We ran PET-OMat-S (machine-learned potential) on Ca₈Co (Fm3̄m) and found that its lowest Γ-point phonon frequency excluding acoustic modes (imaginary reported as negative) is 62.24 cm-1.